{"formula": "diamond(111), with one H on each top C atom, after adsorbing 13.7 H per nm²", "case": "0.88 nm² supercell", "xc": "r2SCAN+rVV10", "remark": "a rebuilt layer, which a real surface needn't reach; from a provisional projection", "⟨ICOHP⟩ of intact C–C back bonds prior to surface modification (lifted surface C bearing 2 added H) [eV]": -10.78, "post-modification mean ICOHP of intact back-bonds to C, for lifted surface C bonded to 2 added H [eV]": -10.86}
{"formula": "Cl-covered 4H-SiC(11-20) (bare starting surface, 14.9 Cl nm⁻²)", "case": "1.07 nm² supercell", "xc": "r2SCAN+rVV10", "remark": "a rebuilt layer, which a real surface needn't reach; from a provisional projection", "mean pre-modification ICOHP of the unbroken back bonds to C for a lifted surface Si atom that binds 3 added Cl [eV]": -9.28, "average ICOHP(Si–C) after modification over the back bonds that remain intact for a lifted surface Si bound to 3 added Cl [eV]": -8.18}